Calculated properties

At the DFT (PBEsol) level, the (001) surface of NbCuTe2 (P21/m) (13.8 Å film) shows a calculated bandgap energy of 0.00 eV.
According to MS-B86bl, intermetallic MoPd2 (R-3m) has a calculated bandgap energy of 0.00 eV.